Computed values

When Ni2AsTe (space group P-6m2) is calculated with r2SCAN, the enthalpy of formation is -0.19 eV/atom.

We ran G0W0 with spin-orbit coupling on Ca3HgZn2Al10Te20 (space group P1) and found that its computed band gap is 2.58 eV.

We ran HSE06 on Sr2LaAlO5 (space group Ima2) and found that its atomic volume is 14.4 Å3/atom.

When a (210)-oriented surface of barite (barium sulfate) is calculated with PBEsol, the ionisation energy is 6.95 eV.

We ran r2SCAN on CaIrGe3 (space group I4mm) and found that its atomic volume is 19.5 Å3/atom.

We ran PBEsol on BaAu2O2 (space group I4_1/amd) and found that its magnetic moment is 0.00 Bohr magnetons per atom.

We ran HSE06 on Rb3CoSe3 (space group Cmce) and found that its computed band gap is 1.42 eV.

When MgGa3As3Te (space group R3m) is calculated with HSE06, the computed band gap is 1.12 eV.

We ran r2SCAN on interstitial He in Sc4TiN4 (space group I4/m) and found that its binding energy of a single interstitial He atom is -2.60 eV, its relaxation volume Ω_rel of an interstitial helium atom is 4.1 Å³ and its total magnetic moment of the cell with one extra He atom relative to the pristine cell is 0.30 Bohr magnetons.

We ran r2SCAN+rVV10 on Be2InTaN4 (space group I-42m) and found that its magnetic moment is 0.00 Bohr magnetons per atom.

When a (001)-oriented LiY2CuSe4 surface (space group P2/m) is calculated with r2SCAN, the γ_surf is 0.27 J/m².

We ran r2SCAN on BeAl2GeAs4 (space group I-42m) and found that its B0 is 75 GPa.

When Ge2SiO6 (space group P4_2/mnm) is calculated with HSEsol, the computed band gap is 5.04 eV.

We ran revTPSS on interstitial H in Nb6BiTe (space group Pm-3) and found that its total magnetic moment of the cell with one extra H atom relative to the pristine cell is 0.00 Bohr magnetons.

When Mg3In2Cl8 (space group P6_3/mmc) is calculated with r2SCAN+rVV10, the shear modulus is 11 GPa and the E is 30 GPa.

When NaOH·H2O (space group Pbca) (scheme: MBD-FI, parts: layers) is calculated with HSE06 without dispersion (on r2SCAN+rVV10's structures), the exfoliation energy E_exf at the HSE06 level with no vdW term is 7.4 meV/Å².

When LiY7Cu16O32 (space group P1) is calculated with HSE06, the enthalpy of formation is -1.57 eV/atom.

We ran r2SCAN on Ta4Co8Ga3Al (space group P4/mmm) and found that its mean formation energy of a set of vacancies is 1.77 eV.

We ran r2SCAN on Sr4SnO6 (space group R-3c) and found that its magnetic moment is 0.00 Bohr magnetons per atom.

When scandium oxyiodide (space group P4/nmm) is calculated with a learned potential, on a structure that the potential relaxed and DFT didn't, the equilibrium volume V0 from ML force field relaxation only (no DFT relaxation) is 20.55 Å3/atom, the formation energy from a machine-learning potential on its own relaxed structure without DFT relaxation is -2.820 eV/atom and the MLP-predicted formation energy with respect to competing phases for a structure relaxed by the MLP only, without DFT is 44 meV per atom.

We ran r2SCAN on Cr2B2P (space group C2/m) and found that its ρ_calc is 4.34 g cm⁻³, its E_hull (compound itself excluded from the hull) is 255 meV per atom, its cohesive energy per atom is 4.76 eV/atom and its density of states at the Fermi energy is 0.44 per eV per atom.

We ran PBEsol on Os2Si2TeSe (space group P21) and found that its atomic volume is 17.4 Å3/atom.

When Rb4Ta5W10N20 (space group Pmm2) is calculated with r2SCAN+rVV10, the ρ_calc is 12.03 g cm⁻³, the E_hull (compound itself excluded from the hull) is 30 meV per atom, the cohesive energy per atom is 6.58 eV/atom and the density of states at the Fermi energy is 0.11 per eV per atom.

We ran r2SCAN+U+rVV10 on Cu15Al16Si4O40 (space group Cm) and found that its enthalpy of formation is -2.46 eV/atom.